Mg3VO4 (space group P2/c) by PBEsol → average volume per atom 9.3 A^3/atom
AlGaP2 (space group P-4m2), 4 + 4 superlattice by PBEsol → average volume per atom 20.3 A^3/atom
monoclinic Nb2Zr2CN (space group P2/m) by SevenNet-0 (machine-learned potential) → average volume per atom 15.4 A^3/atom
YAu3P (space group P4mm) by PET-OMat-S (machine-learned potential) → average volume per atom 19.9 A^3/atom